First-principles data

| Compound | Space group | System | Method | Result |
|---|---|---|---|---|
| Sn2SeTe | Pmmn | on the lattice of Pb2SeTe | DFT (LDA) | density of states within about 0.2 eV of the Fermi level 0.110 states/eV per atom |
| NbVWSi6 | Fmm2 | - | r2SCAN+SOC | density of states within about 0.2 eV of the Fermi level 0.298 states/eV per atom |
| trigonal Sn3S3Se2Te | P3m1, No. 156 | in the Zr3S3Se2Te lattice | vdW-DF3-opt2 | density of states within about 0.2 eV of the Fermi level 0.255 states/eV per atom |
| orthorhombic Ta6Cd3Ag | Amm2, No. 38 | - | SCAN+rVV10 | density of states within about 0.2 eV of the Fermi level 0.472 states/eV per atom |
| cubic Hf3MoN | Pm-3m, No. 221 | - | MVS | density of states within about 0.2 eV of the Fermi level 0.445 states/eV per atom |
| tetragonal InNiSn | P4/nmm, No. 129 | - | DFT (LDA) | density of states within about 0.2 eV of the Fermi level 0.413 states/eV per atom |
| Fe3InAl2 | P4/mmm | - | DFT-r2SCAN | density of states within about 0.2 eV of the Fermi level 0.397 states/eV per atom; spin polarisation near the Fermi level -39.49 %; largest spin moment on one atom 2.793 μB |
| β-WP2 | - | ε_biax = -2% in the (100) plane | DFT-HSE06 | density of states within about 0.2 eV of the Fermi level 0.151 states/eV per atom; energy relative to the unstrained cell 18.05 meV/atom; mean in-plane stress, positive in tension -10.04 GPa |
| trigonal HfPbSe3Te | P3m1, No. 156 | ε_biax = +1.6% in the (0001) plane | r2SCAN+rVV10 | density of states within about 0.2 eV of the Fermi level 0.172 states/eV per atom; energy relative to the unstrained cell 4.563 meV/atom; mean in-plane stress, positive in tension 1.614 GPa |
| VAu | P4/nmm | - | AM05 | density of states within about 0.2 eV of the Fermi level 1.172 states/eV per atom; spin polarisation near the Fermi level 11.92 %; largest spin moment on one atom 0.412 μB |
| orthorhombic V3C4 | Immm, No. 71 | in the V3B4 lattice | AM05 | density of states within about 0.2 eV of the Fermi level 0.515 states/eV per atom |
| tetragonal TaAu2Cu | P4/mmm, No. 123 | - | DFT-HSE06 | density of states within about 0.2 eV of the Fermi level 0.413 states/eV per atom; mean Fermi velocity 8.011 10⁵ m/s |